| Formula | Space group | Method | Volume [Å³ per atom] |
|---|---|---|---|
| Hf3RhPd2Al3 | P-62m | r²SCAN | 17 |
| Zr2Ir3Si5 | Ibam, No. 72 | r²SCAN | 16 |
| Na4LiPa3S8 | R-3m, No. 166 | r²SCAN | 23 |
| C16H16N4O3 | P-1, No. 2 | r²SCAN+rVV10 | 9 |
| Ca2Mg12Al7 | P-3, No. 147 | r²SCAN | 22 |
| InSbF4 | P21/c, No. 14 | r²SCAN+rVV10 | 17 |
| Ti2VO2(PO4)2 | P21/c, No. 14 | r²SCAN+U | 12 |
| W2CoIr | P4/mmm, No. 123 | r²SCAN | 14 |
| MgFePd6 | P4/mmm, No. 123 | r²SCAN | 15 |
| Ni2CoTeO6 | R3, No. 146 | r²SCAN+U | 11 |
| Fe3PdN | Pm-3m, No. 221 | r²SCAN | 11 |
| GdLuCu2O2Te2 | P4mm | r²SCAN | 18 |
| La2Mn2Ge2C | C2/m, No. 12 | r²SCAN | 20 |
| Li4SrAs2 | R-3m, No. 166 | r²SCAN | 19 |
| CoFeS3 | Cmc21, No. 36 | r²SCAN | 13 |
| Sc2Ir2Ga3 | C2/m, No. 12 | r²SCAN | 17 |
| PdRuCl6 | C2/m, No. 12 | r²SCAN+rVV10 | 23 |
| Zr4ZnIn | C2/m | r²SCAN | 21 |
| BaSn2F6 | C2/c | r²SCAN | 17 |
| Hf4C2SbTe | P-6m2, No. 187 | r²SCAN | 17 |
| Sr2InReN4 | P-1 | r²SCAN | 18 |
| TiAgB | P-3m1, No. 164 | r²SCAN | 13 |
| Sr4InS5 | I4, No. 79 | r²SCAN+rVV10 | 26 |
| TiMnP | P-62m, No. 189 | r²SCAN | 13 |